| Crystal | Space group | Case | Functional | Remark | Result |
|---|---|---|---|---|---|
| Rb4PbP2 | R-3m | - | HISS | - | computed electronic band gap 0.00 eV |
| Ag2HgSiS2Se2 | Fmm2, #42 | - | PET-OMat-S (machine-learned potential) | - | volume per atom 24.9 A^3/atom |
| BaPdO3 (barium palladium oxide) | C2/m, #12 | - | r2SCAN meta-GGA | - | E_f -1.65 eV atom⁻¹ |
| MoPt2-type VNi2 | - | - | HSE06 hybrid DFT | doubtful: it includes the strain energy of another functional's geometry | E_f -0.14 eV atom⁻¹ |
| Ta3MoGe2C2 | P3m1, #156 | - | DFT (PBEsol) | - | electronic DOS in a window of about ±0.2 eV centered on the Fermi energy 0.391 states/eV per atom; G_VRH 109.0 GPa; E_Hill 282.2 GPa; single-crystal elastic constant C11 330.9 GPa; single-crystal elastic constant C12 152.8 GPa; single-crystal elastic constant C13 194.2 GPa |
| RbNaLi2Se2 (rubidium sodium lithium selenide) | P4mm, #99 | - | DFT-LDA | - | E_f -1.28 eV atom⁻¹ |
| LiO (lithium oxide) | C2/m, #12 | uniaxial strain ∥ [010]: -1.2% | r2SCAN meta-GGA | - | longest O bond length in the first coordination shell 1.515 Å; mean transverse normal strain 0.346 % |
| CsRbSe | P42/mmc | - | DFT (PBEsol) | - | lattice parameter a 5.767 Å; c 8.138 Å; volumetric mass density 3.648 g/cm^3; mean nearest-neighbour (NN) spacing 3.529 Å |